Be3CdS4 in R3m, no. 160 (at a pressure of 0.5 GPa) was studied in SevenNet-0 (machine-learned potential), where its volume equals 16.7 Å³ per atom. Within r2SCAN+rVV10, CsMgBi in P4/nmm is found to have a volume of 37.8 Å³ per atom. Within BLYP, SnPb2S3 in Immm, no. 71 (+1% equibiaxial strain in (010)) is found to have a volume of 28.7 Å³ per atom. Au3Nb3Ti3Mn2Zr in Cmm2, no. 35 was studied in GGA-PBEsol, where its volume equals 16.4 Å³ per atom.